DFT results

non-crystalline Si₀.₁₈C₀.₅₁H₀.₃₁ (density 1.798 g/cm³)
functional: r2SCAN+rVV10
remark: a learned potential made the glass
harmonic phonon specific heat at 500 K: 1.33 J/g·K
harmonic phonon specific heat at 600 K: 1.48 J/g·K

amorphous In14Ga8Te73Se5
functional: r2SCAN+rVV10
remark: a learned potential made the glass
harmonic phonon specific heat at 500 K: 0.208 J/g·K
harmonic phonon specific heat at 600 K: 0.209 J/g·K